* ordered Cd0.5Hg0.25Mg0.25S (space group Pmm2): r2SCAN0+SOC calculated Eg 2.90 eV
* Ca3Zn2P4 (space group C2/m): HSE06 mean atomic volume 20.5 A^3/atom
* Cd2Y (space group Fd-3m): MACE-MPA-0 (machine-learned potential) lowest q = 0 optical phonon frequency ν_opt (minus sign if imaginary) 37.67 1/cm
* AlInNb2O8 (space group Cm): LDA calculated Eg 3.45 eV